{"compound": "LaCr2AmO6", "space_group": "Pmc2_1", "method": "r2SCAN+U", "formation energy from the elements [eV atom⁻¹]": -3.04}
{"compound": "Y8Pt3PTe4", "space_group": "R-3m", "method": "r2SCAN+rVV10", "formation energy from the elements [eV atom⁻¹]": -1.48}
{"compound": "Ra2Sc2O5", "space_group": "Pbam", "method": "DFT-r2SCAN", "formation energy from the elements [eV atom⁻¹]": -3.32}
{"compound": "YNbRu2", "space_group": "Fm-3m", "method": "DFT-r2SCAN", "formation energy from the elements [eV atom⁻¹]": -0.31}
{"compound": "Rb2CdPaSe4", "space_group": "P2/m", "method": "r2SCAN+rVV10", "formation energy from the elements [eV atom⁻¹]": -1.38}
{"compound": "La2Ni3PtP4", "space_group": "P-4m2", "method": "DFT-r2SCAN", "formation energy from the elements [eV atom⁻¹]": -1.07}
{"compound": "La2GeS", "space_group": "R-3m", "method": "r2SCAN+rVV10", "formation energy from the elements [eV atom⁻¹]": -1.72}
{"compound": "C4H4N2", "space_group": "Pna2_1", "method": "r2SCAN+rVV10", "formation energy from the elements [eV atom⁻¹]": 0.04}
{"compound": "Mg3WIr4", "space_group": "P4/mmm", "method": "DFT-r2SCAN", "formation energy from the elements [eV atom⁻¹]": -0.42}
{"compound": "Na4Ce3InS8", "space_group": "R-3m", "method": "DFT-r2SCAN", "formation energy from the elements [eV atom⁻¹]": -1.81}
{"compound": "Ba2Ti11O24", "space_group": "P1", "method": "DFT-r2SCAN", "formation energy from the elements [eV atom⁻¹]": -3.34}
{"compound": "LiGaH3", "space_group": "P21/c", "method": "DFT-r2SCAN", "formation energy from the elements [eV atom⁻¹]": -0.17}